First-principles data

Within HSE06 on r2SCAN+rVV10 geometries, polar orthorhombic (Pca21) ZrO$_{2}$ with Ba on 3.12% of the cation sites and compensating vacancies on 1.56% of the O sites ((001)-oriented film at +3% epitaxial strain, biaxial, one Zr$_{31}$BaO$_{63}$ special quasirandom structure, uniform switching in which polar layers become spacers and vice versa) is found to have a calculated bandgap (at the transition state) of 5.1 eV.

Within HSE06 on r2SCAN+rVV10 geometries, the polar Pca2₁ phase of ZrO$_{2}$ with 6.25 cat.% Ge ((111) growth plane, +1% biaxial strain, disorder represented by a single quasi-random Zr$_{30}$Ge$_{2}$O$_{64}$ supercell) (remark: not checked against measurements) is found to have a calculated bandgap (counting any defect levels) of 5.5 eV.

rutile-phase TiO$_{2}$ containing 2 Al in place of Ti and 1 vacant O site per 8 formula units (most stable configuration found, (110)-oriented film, +2% in-plane biaxial strain, Cm symmetry) was studied in DD-PBE0 on r2SCAN+rVV10 geometries (remark: not checked against measurements), where its calculated bandgap equals 3.8 eV.

Within HSE06 on r2SCAN+rVV10 geometries, polar orthorhombic (Pca21) Hf$_{0.5}$Zr$_{0.5}$O$_{2}$ ((111) epitaxial film, -2% biaxial strain, alloy modeled by one Hf$_{16}$Zr$_{16}$O$_{64}$ SQS, polarization reversal of 32 formula units along the lowest path found without constraints) is found to have a calculated bandgap (at the transition state) of 5.8 eV.

Within LDA, m-ZrO$_{2}$ (P21/c) with 12.5 cat.% Ce clustered on adjacent cation sites (unstrained Zr$_{28}$Ce$_{4}$O$_{64}$ supercell) (remark: not checked against measurements) is found to have a calculated bandgap (counting any defect levels) of 2.2 eV.

Within HSE06, Ba-doped m-HfO$_{2}$ (P21/c), 9.38 cat% Ba, with 4.69% compensating O vacancies (fully relaxed, single Hf$_{29}$Ba$_{3}$O$_{61}$ SQS) (remark: not checked against measurements) is found to have a calculated bandgap (counting any defect levels) of 5.0 eV.

polar orthorhombic (Pca21) Hf$_{0.5}$Zr$_{0.5}$O$_{2}$ with Sr on 3.12% of the cation sites and compensating vacancies on 1.56% of the O sites ((001) growth plane, -2% biaxial strain, disorder represented by a single quasi-random Zr$_{16}$Hf$_{15}$SrO$_{63}$ supercell) was studied in LDA (remark: not checked against measurements), where its calculated bandgap (counting any defect levels) equals 3.6 eV.

Within HSE06 on r2SCAN+rVV10 geometries, layered hexagonal (held flat) GaN with Er on 4.17% of the cation sites (stress-free, one quasi-random Ga46Er2N48 cell) (remark: this method missed its lab check; 4f levels left out) is found to have a calculated bandgap (counting any defect levels) of 2.6 eV.

(Ca, Ta) co-doped rutile TiO$_{2}$ with 1 Ca and 2 Ta on Ti sites in 8 formula units (minimum-energy configuration among those examined, no residual stress, sp. gr. Cm) was studied in HSE06 on r2SCAN+rVV10 geometries (remark: not checked against measurements), where its calculated bandgap equals 3.6 eV.

Within HSE06 on r2SCAN+rVV10 geometries, tetragonal ZrO$_{2}$:Ce (P42/nmc, Ce at 18.8% of cations) (fully relaxed, single Zr$_{26}$Ce$_{6}$O$_{64}$ SQS) (remark: not checked against measurements) is found to have a calculated bandgap (counting any defect levels) of 4.0 eV.

Within r2SCAN+rVV10, layered hexagonal (held flat) AlN with Sc on 8.33% of the cation sites (clamped to the wurtzite phase's (0001) plane at 0% biaxial strain, one quasi-random Al44Sc4N48 cell) (remark: the same calculation in HSE06 missed its lab check) is found to have a calculated bandgap (counting any defect levels) of 3.0 eV.

Within HSE06, Sb-doped m-HfO$_{2}$ (P21/c), 18.8 cat% Sb, with 4.69% compensating O vacancies (fully relaxed, single Hf$_{26}$Sb$_{6}$O$_{61}$ SQS) (remark: not checked against measurements) is found to have a calculated bandgap (counting any defect levels) of 3.0 eV.

Within HSE06, wurtzite GaN co-doped with Be (8.33% of cation sites) and Si (8.33% of cation sites) (fully relaxed, single Ga$_{40}$Be$_{4}$Si$_{4}$N$_{48}$ SQS) (remark: this method missed its lab check) is found to have a calculated bandgap (counting any defect levels) of 3.3 eV.

layered hexagonal (held flat) AlN with Ca on 4.17% of the cation sites and Ti on 4.17% of the cation sites (stress-free, one quasi-random Al44Ca2Ti2N48 cell) was studied in PBEsol (remark: the same calculation in HSE06 missed its lab check), where its calculated bandgap (counting any defect levels) equals 1.7 eV.

Within PBEsol, B-doped wurtzite AlN with B on 16.7% of cation sites, filling adjacent (0001) planes one after another (unstrained Al$_{40}$B$_{8}$N$_{48}$ supercell) (remark: the same calculation in HSE06 missed its lab check) is found to have a calculated bandgap (counting any defect levels) of 3.3 eV.

Within HSE06, t-HfO$_{2}$:Er (P42/nmc) with 6.25% Er on the cation sublattice and 1.56% charge-compensating V_O on the O sublattice (fully relaxed, single Hf$_{30}$Er$_{2}$O$_{63}$ SQS) (remark: not checked against measurements; the tetragonal cell is distorted, and is tetragonal only on average; 4f levels left out) is found to have a calculated bandgap (counting any defect levels) of 6.0 eV.